First-principles data

crystal & case & theory & remark & result \\
\hline
*CH3OH → *CH2OH + *H on CO*-precovered Ir(111), 3.9 CO* nm⁻² & periodic surface cell of 1.03 square nanometres & harmonic transition-state theory on rev-vdW-DF2 & this method missed its lab check on clean surfaces' barriers & log10 of the forward rate coefficient in s⁻¹ at 200 °C 4.6; log10 of the forward rate coefficient in s⁻¹ at 300 °C 6.0; log10 of the forward rate coefficient in s⁻¹ at 400 °C 6.9; base-10 logarithm of the per-site reverse rate constant in s⁻¹ at 300 °C and unit coverages 5.5 \\
CH3CH2I* → C2H5* + I* on Rh(111) with 2.5 nm⁻² of preadsorbed N,N'-dimethylacetamidinate & 1.57 nm² cell, Me-amd: N,N'-dimethylacetamidinate & harmonic transition-state theory on optB88-vdW//rev-vdW-DF2 & the same calculation in rev-vdW-DF2 missed its lab check on clean surfaces' barriers & log10 of the forward rate coefficient in s⁻¹ at 200 °C 8.6; log10 of the forward rate coefficient in s⁻¹ at 300 °C 9.2; log10 of the forward rate coefficient in s⁻¹ at 400 °C 9.6; base-10 logarithm of the per-site reverse rate constant in s⁻¹ at 300 °C and unit coverages -4.0 \\
Ru(chd)* + O* → Ru* + cyclo[CH(O)CH2CH2CHCHCH]* on Ru(10-11) & chd: 1,3-cyclohexadiene & harmonic transition-state theory on r²SCAN+rVV10//rev-vdW-DF2 & the same calculation in rev-vdW-DF2 missed its lab check on barriers; an adsorbate's ring lies on the surface, and has nearly left its metal; the saddle is only one stage's, and another may be higher; DFT didn't follow the whole path & log10 k_fwd (s⁻¹ per site, unit coverages) at 200 °C -9.4; log10 k_fwd (s⁻¹ per site, unit coverages) at 300 °C -5.6; log10 k_fwd (s⁻¹ per site, unit coverages) at 400 °C -2.9 \\
surface reaction CH3CH2I_ads → CH2CH2I_ads + H_ads on Mo(110) with 5.3 × 10¹⁴ cm⁻² of preadsorbed Br & periodic surface cell of 1.12 square nanometres & harmonic transition-state theory on rev-vdW-DF2 & this method missed its lab check on clean surfaces' barriers; the layer rearranges into a higher form than its reference, and a lower one may exist; the saddle is mainly another motion than the bond's breaking; further bonds break past the saddle & log10 of the forward rate coefficient in s⁻¹ at 200 °C 10.4; log10 of the forward rate coefficient in s⁻¹ at 300 °C 10.8; log10 of the forward rate coefficient in s⁻¹ at 400 °C 11.2 \\